Simulation summary

amorphous WO₃ surface (4.1 OH nm⁻²) representing the native oxide on W compared with the amorphous SiO₂ surface (4.1 OH nm⁻²), initial uptake of dicarbonyl(cyclopentadienyl)(ethyl)ruthenium with no inhibitor, precursor pressure at the surface 10 Pa by transition-state theory on r2SCAN+rVV10 (no better than guessing on published processes) (remark: this method missed its lab check on sticking probabilities; first steps on ideal surfaces, not a film's selectivity; one patch of a glass that a learned potential made; the slab has a lower form; this approach missed its lab check on selectivity; uptake on SiO2 is rough; uptake on oxidised W may be too low) → log10 of the uptake rate on oxidised W over that on SiO2 (150 °C) 2.1, log10 of the uptake rate on oxidised W over that on SiO2 (250 °C) 1.7, log10 of the uptake rate on oxidised W over that on SiO2 (350 °C) 1.5